DFT results

Compound; Symmetry; System; Theory; Remark; Result
BCl3 adsorbed on bare Ni(100); -; coverage 1.04 per nm², reacted: split into BCl (on Ni) and 2 × Cl (on Ni), 2 B-Cl bonds opened; vdW-DF2; "the same calculation in r2SCAN+rVV10 missed its lab check; other products may be lower"; adsorption energy of the reacted state relative to the gas-phase molecule (negative if exothermic) -2.39 eV
uncovered (0001) face of ruthenium; -; band of the symmetric C-H stretch of CH3 bonded to C (2 modes per cell) at the reacting site before the step ZnEt* → Zn* + Et* (earlier: ZnEt2 dissociates at its bond to Et), supercell cross-section 1.0 nm²; rev-vdW-DF2; such values missed their lab check in r2SCAN+rVV10; intensity-weighted band centre (harmonic) 2906 cm^-1
monoclinic hafnium oxide; P2_1/c; substitutional Y impurity at the Hf site next to an O vacancy defect, net charge +1, at the O lattice position having 3 Hf atoms 2.04 to 2.14 Å away; DFT-r2SCAN; -; "3-atom average of the O net atomic charge (Bader) at 3.1 Å from the defect center -1.33 e; 2-atom average of the O net atomic charge (Bader) at 3.2 Å from the defect center -1.37 e; Bader charge of one Hf atom 3.2 Å from the defect center 2.60 e; Bader charge of one O atom 3.3 Å from the defect center -1.36 e; Bader charge of one O atom 4.1 Å from the defect center -1.36 e; Bader charge of one Hf atom 4.4 Å from the defect center 2.65 e"
OH-terminated amorphous SiO2 (4.1 OH nm⁻²); -; "band of the bend of CH bonded to two C and Hf (the 5th highest in wavenumber of 6 such; 2 modes per cell) at the reacting site after the step O-H* + (O)2Hf(C5H5)(NMe2)* → (O)3Hf(C5H5)* + HNMe2 (earlier: HfCp(NMe2)3 binds at O-H and loses NMe2 as HNMe2, then the grafted group loses NMe2 as HNMe2 to another O-H), supercell cross-section 1.5 nm²"; DFT-PBEsol; "not checked against measurements; one small patch, and a learned potential made the glass; the product may have lower forms; rough, from few k-points"; sum of the two in-plane components of the infrared intensity per cell 60 km/mol
reaction Ru(acac)3* → Ru(CH3C(O)CC(CH3)O)(acac)2* + H* on Al-terminated RuAl(100) precovered with 14.9 Al per nm²; -; 1.61 nm² cell, acac: acetylacetonate; rev-vdW-DF2; "the barrier may be far too high, as the path may not begin at the reactant's lowest pose; the layer is metastable; the barrier may be too low, as DFT didn't follow the whole path"; "C-H separation at the saddle point for the dissociating bond 1.58 Å; TS imaginary mode frequency with a frozen slab (absolute value) 965 cm^-1; net atomic Bader charges summed over the adsorbate in the transition state -2.45 e; change in forward activation energy on including zero-point energy -0.18 eV"
amorphous In-Zn oxide (In:Zn = 5:1); -; "In atom (bonded to 6 O; to 5 O without the defect; 3.78 Å from the defect) at an O vacancy (charge 0; the missing O was bonded to 3 In; nearest metals In at 1.5 Å, In at 1.9 Å, In at 2.7 Å, In at 2.8 Å and Zn at 2.9 Å)"; DFT-r2SCAN; "such values missed their lab check, which had only other elements; a learned potential made the glass"; "¹¹⁵In NMR quadrupolar coupling parameter C_Q 110 MHz; electric field gradient asymmetry parameter 0.66"
trigonal tellurium; P3_121; Mn interstitial; r²SCAN+rVV10 with HSE06 band edges; "a lower state may be missing; a further charge may be stable; this method missed its lab check"; "most positive thermodynamically stable charge state 2 e; lowest stable charge state q 0.00 e"
beta-gallium oxide; -; substitutional Fe impurity at the Ga site next to a substitutional Sn impurity at the Ga site, charge +1, spin 5/2, on the Ga site with 6 O at a mean 2.00 Å and the Ga site with 6 O at a mean 2.00 Å, about C1 symmetry, nucleus: Ga with 4 O at 1.83 to 1.86 Å, 3.26 Å from the atom with the most spin; PBEsol on HSE06 geometries; the isotropic part lacks core polarization; "A_iso(⁶⁹Ga) 8.73 MHz; ⁶⁹Ga anisotropic hyperfine parameter b (A∥ = a + 2b) 0.98 MHz"
the reaction CH2C(O)CHC(CH2)O* → CH2C(O)CHC(CH)O* + H* on Rh(100); -; -; RPBE//rev-vdW-DF2; -; activation barrier relative to the adsorbed reactant 0.78 eV
C atom in an interstitial position near the boundary between nitrided SiO2 and 4H-SiC polar faces; -; 2.2 Å into the amorphous SiO2 from interface 2, the C face, (000-1), of 4H-SiC against nitrided SiO2, bonded to 1 O + 1 Si at charge +2, bonded to 1 O + 2 Si at charge -2; HISS; "one site in one model; a metastable level in HSE06; includes a wider rearrangement of the stack; not converged with the cell's size; the same calculation in HSE06 missed its lab check"; Fermi level above the 4H-SiC VBM at which charge states +2 and +1 have equal formation energy 1.85 eV
amorphous In-Ga-Zn oxide (In:Ga:Zn = 4:1:1); -; "In atom (bonded to 5 O; to 6 O without the defect; 2.46 Å from the defect) at an O vacancy with one H 3.6 Å away (charge -1; as H on metal; the missing O was bonded to 2 In, 1 Ga and 1 Zn; the metals nearest to the vacant site are Zn at 1.8 Å, In at 1.8 Å, Zn at 2.5 Å, In at 2.7 Å and In at 3.5 Å)"; LAK on r²SCAN geometries; "such values missed their lab check, which had only other elements; a learned potential made the glass; it may ionize in a larger cell; metals trap two of the electrons, and in HSE06 such forms are almost never as stable as charge +1"; ¹¹⁵In NMR quadrupolar coupling parameter C_Q 306 MHz
InGaZnO4 in the amorphous phase; -; "O atom (neighbours Ga at 1.91 Å (which has 4 O), In at 2.13 Å (3 O), In at 2.20 Å (5 O); 2.96 Å from the defect) at an O vacancy holding one H (charge 0; as H on metal; the missing O was bonded to 3 In and 1 Zn; nearest metals Zn at 1.8 Å, In at 2.2 Å, In at 2.4 Å, In at 2.4 Å and Ga at 3.7 Å)"; HSE06 on r²SCAN geometries; "a learned potential made the glass; it may ionize in a larger cell; this form is never the stable one in HSE06"; "s-orbital spin population in the atom's PAW sphere 0.006 electrons; atomic p spin population (PAW sphere) 0.075 electrons"
cuprite (cuprous oxide); -; Cu vacancy defect, spin-polarized, total moment 1 μB at charge state 0 and 0 μB at charge state -1, not the lowest-energy structure but a metastable one at charge state 0; DFT-HSE06; "from an extrapolated curve; such barriers missed their lab check, and real ones can be far lower"; classical barrier to hole trapping by the defect in charge state -1, from configuration-coordinate curves 0.27 eV
Ge-H oxidation of the Ge model cluster Ge(GeH3)2(OH)-H by HO2⁻(aq); -; 3 additional explicit water molecules, 1 M etchant, single-step oxidation; ωB97M-V/SMD//B3LYP-D4; "this method missed its lab check; probably too high, as this functional overestimates saddles with a long O-O bond; ωB97M-V's barriers for Ge and SiGe are far above those from measured etch rates"; "ΔG‡(25 °C, largest rise from reactants or any earlier minimum) 116.3 kJ/mol; common logarithm of the transition-state theory (TST) rate per bond per second in 1 molar etchant at 25 °C -7.6; base-10 logarithm of the second-order rate constant per bond in L/(mol·s) from the Eyring equation at 25 °C and infinite dilution -7.6"
rock-salt magnesium oxide; -; substitutional Zn impurity at the Mg site, charge +1, spin 1/2, about D2h symmetry, nucleus: Mg with 6 O at 2.06 to 2.23 Å, 2.23 Å from the atom with the most spin, mean of 2 alike; PBEsol on HSE06 geometries; not a gapped ground state in this method; "²⁵Mg quadrupolar coupling constant C_Q 4.26 MHz; Voronoi atomic spin population ρ 0.003 electrons"
a-InGaZnO (In:Ga:Zn = 2:1:2); -; O atom (bonded to 2 In and 1 Zn at 1.88 to 2.10 Å), pristine structure from quench run 7; LAK on r²SCAN geometries; "such values missed their lab check; a learned potential made the glass"; ¹⁷O quadrupolar coupling constant C_Q -3.72 MHz